Task: estimate the r2SCAN+rVV10 result for an initially clean SrO-ended tetragonal SrTiO3(001) slab in which 5.0 O nm⁻² have each been replaced by 2 F (simulation cell with a 1.21 nm² cross-section parallel to the surface) (remark: a rebuilt layer, which a real surface needn't reach; from a provisional projection).
Answer: mean ICOHP of the intact back bonds to O before the modification (surface Ti bonded to 1 F of the added atoms) -4.44 eV and mean ICOHP of the intact back bonds to O after the modification (surface Ti bonded to 1 F of the added atoms) -4.87 eV